DFT results

Crystal, Method, "d_reactant(V-I), leaving ligand [Å]", Overall Wiberg-Mayer bond order between the leaving ligand and the rest of the complex, Compliance-based force constant of the bond that breaks [N/m], "Σq_Bader over the atoms of the leaving ligand, reactant state [e]", non-ZPE-corrected dissociation energy to fragments in their unrelaxed geometries [kJ/mol]
gas-phase reaction VCl3I → VCl3 + I, PBE0-D3(BJ), 2.487, 1.15, 184, -0.33, 219